crystal  space group  case  method  remark  conduction-band effective mass [m_0]
monoclinic Sn3Si5  No. 15  -3.6% uniaxial deformation along [100], cell otherwise fixed  DFT-LDA  doubtful: the gap is so narrow that the bands may be inverted  0.26
tetragonal BAlN2  No. 115  (001)-plane biaxial strain: -0.5%  DFT-LDA  -  0.43
monoclinic Mg2CdGe3O6  No. 8  -  revPBE  -  0.47
W2MoS3Se3  -  sheet, +1% biaxial strain in its plane  GLLB-SC  -  0.37